First-principles data

## the reaction Co(CH3CH(CH3)NC(CH3)NC(CH3)CH3)* → Co* + CH3CH(CH3)NC(CH3)NC(CH3)CH3* on Co/Si-terminated CoSi(100)
harmonic transition-state theory on RPBE//rev-vdW-DF2 results
remark: the path may rise further; only an estimate, as no saddle converged
log10(k_1/s⁻¹), forward step, T = 200 °C: 2.5
log10(k_1/s⁻¹), forward step, T = 300 °C: 4.3
log10(k_1/s⁻¹), forward step, T = 400 °C: 5.6
base-10 logarithm of the per-site reverse rate constant in s⁻¹ at 300 °C and unit coverages: 9.8

## diffusion of F along the Σ11 (113)[1-10] symmetric tilt GB in fcc Ir
PBEsol results
remark: the same calculation in r2SCAN missed its lab check
energy penalty for substitutional occupancy by F relative to its most stable state there: 0.00 eV
energy of the F_Ir–v_Ir pair above the most favourable F configuration there: 0.76 eV
interstitial fluorine energy relative to the most stable fluorine state there: 2.27 eV

## reaction Ru(CH2CHCHCH2)(PhEt)* → Ru(cyclo[C(CHCH3)CHCHCHCHCH])(CH2CHCHCH2)* + H* on Ru(0001) precovered with 5.0 O per nm², 1.59 nm² cell, PhEt: ethylbenzene
rev-vdW-DF2 results
remark: this method missed its lab check on clean surfaces' barriers; a pose with a barely broken bond is lower; an adsorbed state may be short-lived
activation energy (E_a) relative to the adsorbed reactant state: 0.34 eV

## clean (10-10) surface of GaN, reaction NH3(g) → NH2* + H* (dissociative adsorption; NH2 goes to the B atom and H to the N atom) at two bonded surface atoms (bare B and bare N), slab model with a 1.32 nm² lateral cell
transition-state theory on r²SCAN+rVV10 results
remark: this method missed its lab check on barriers; a higher saddle may lie on the way
common logarithm of the barrier-crossing frequency per free site, in s⁻¹, from the gas at 1 Torr and 700 °C: 2.1
common logarithm of the barrier-crossing frequency per free site, in s⁻¹, from the gas at 1 Torr and 900 °C: 2.2
common logarithm of the barrier-crossing frequency per free site, in s⁻¹, from the gas at 1 Torr and 1100 °C: 2.3